Computed values

HSE06 ΔSCF on r2SCAN geometries gives B on N's site next to B on N's site in h-BN (P63/mmc) (at the measured lattice, charge 0, atom: B with 4 B at 1.53 to 1.75 Å, part of the defect) (remark: such values missed their lab check, which had only other elements) a B 1s XPS chemical shift relative to the defect-free host of -3.25 eV. PBEsol ΔSCF on r2SCAN geometries gives As on B's site next to a vacancy of B in cubic BAs (F-43m) (charge -1, atom: B with 4 As at 2.05 to 2.08 Å, 3.4 Å from the defect) (remark: such values missed their lab check, which had only other elements; one k-point can split like atoms by about 0.3 eV) a B 1s XPS chemical shift relative to the defect-free host of -0.66 eV.